According to vdW-DF-cx, NbRu2Al [Fm-3m] has a DOS within ~0.4 eV of E_F of 0.130 states/eV per atom. At the SG4 level, a neutral La monovacancy in La2Cu3PtGe4 [P-4m2, No. 115] (calculated in a cell of 30 atoms) shows a DOS within ~0.4 eV of E_F of 0.490 states/eV per atom. At the HSE06 level, the (100) surface of In3Ga2AsSb4 [Imm2] (8.9 Å film) shows an ionization potential of 4.90 eV. According to r²SCAN+D4, a 2D sheet of GaCl [C2/m, No. 12] (4 monolayers) has an energy of cleavage of 0.20 J m-2. At the r²SCAN+D3(BJ) level, a sheet of Ga2Te5 [Cmc21] (1 layer) shows an E_vac − E_CBM of 3.99 eV. According to PET-MAD-S 1.6 (machine-learned potential), an AuCu5(010) slab [Cmmm, No. 65] (t_film = 11.0 Å) has an E_surf of 1.88 J m-2. According to HSE06+D3(BJ), a neutral Se monovacancy (site 1 of 3) in W3VS5Se3 [P3m1, No. 156] (calculated in a cell of 36 atoms) has a cell spin magnetic moment of 1 Bohr magnetons and a max. atomic spin moment m_s of 0.306 Bohr magnetons. According to HSE06, Hf substituting for Sr (14-fold site) in Sr3Pd [Cmcm] (1 in 18) has a DOS within ~0.4 eV of E_F of 0.715 states/eV per atom. At the HSE06 level, Ba2Pd4SbS7 [Cm] (close pair) (remark: doubtful: it includes the strain energy of another functional's geometry) shows a pair interaction energy (negative = attractive) of -1.086 eV. At the PBEsol level, Ni on the Zn site in MgCdZn2O4 [Amm2, No. 38] (site fraction 1/8) shows a cell spin magnetic moment of 2.073 Bohr magnetons and a max. atomic spin moment m_s of 1.533 Bohr magnetons. At the PBEsol level, a Ti4NiAl7(001) slab [Immm, No. 71] (t_film = 12.0 Å) shows a DOS within ~0.2 eV of E_F of 0.709 states/eV per atom. According to r2SCAN, Fe2P-type Pt2Ge [P-62m, No. 189] has a DOS within ~0.4 eV of E_F of 0.247 states/eV per atom. At the r2SCAN level, a (10-10)-oriented film of ScZr2N3 (~11 Å thick ({211} of the parent cubic lattice), outermost N replaced by P) shows a DOS within ~0.2 eV of E_F of 0.417 states/eV per atom. At the PBEsol level, a neutral As-on-Cu antisite in Sr2PdCuAs2 [P-6m2] (24-atom cell, from the pure elements) shows an E_form of 0.27 eV. According to LDA, a sheet of TlCuSe [P4/nmm] (1 layer) has an E_vac − E_CBM of 2.84 eV. According to PBEsol, a neutral Si monovacancy (9-fold site) in Zr4NiSi4 [C2/m, No. 12] (vs. pure elements, 27 atoms/cell) has an E_form of 3.27 eV. At the PBEsol level, the (010) surface of RbAu2PSe4 [I222] (16.0 Å film) shows an E_surf of 0.11 J m-2. According to MS0, Pt substituting for Ti in Heusler TiCo2Al [Fm-3m] (1 in 8) (remark: doubtful: it includes the strain energy of another functional's geometry) has a substitution energy of 1.28 eV. According to HSE06, Pt5Ni7 [C2/m, No. 12] has a DOS within ~0.4 eV of E_F of 0.280 states/eV per atom, a DOS spin polarization near E_F of -15.48 % and a max. atomic spin moment m_s of 1.201 Bohr magnetons. At the LDA level, the (100) surface of Cd2SnGeAs4 [I-42m] (8.8 Å film) shows an E_vac − E_CBM of 4.84 eV. At the PBEsol level, O on the N site (next to 6 Ta) in Ta2WMoN4 [P3m1, No. 156] (site fraction 1/16) shows a substitution energy of -0.85 eV. According to HSE06, an In4GaAsSb4(11-20) slab [R3m, No. 160] (t_film = 4.5 Å) has an E_vac − E_CBM of 3.56 eV. At the HSEsol level, a 2D sheet of MoO2Cl2 shows an E_vac − E_CBM of 5.46 eV. According to MACE-MPA-0 (machine-learned potential), InSnBi [P3m1, No. 156] has an average volume per atom of 31.5 Å³ per atom.